Calculated properties

Ru incorporated on the Ge sublattice (Ru<sub>Ge</sub>) in cristobalite-like germanium diselenide (space group I-42d) was studied in r2SCAN+rVV10 (remark: this charge state isn't settled), where its d<sub>min</sub>(Ru–Se), q = -2 equals 2.31 Å and its displacement of Ru from the lattice site in charge state -2 equals 0.62 Å.